Computed values

TlLu2GaS4 (R-3m, rhombohedral)
functional: HSE06
magnetic moment: 0.00 μB per atom

Li2BeF4 (Fd-3m, cubic)
functional: r2SCAN+rVV10
magnetic moment: 0.00 μB per atom

NaPH2S4 (P2_1, monoclinic)
functional: r2SCAN+rVV10
magnetic moment: 0.00 μB per atom

Na5LuW4O16 (C2/m)
functional: r²SCAN
magnetic moment: 0.00 μB per atom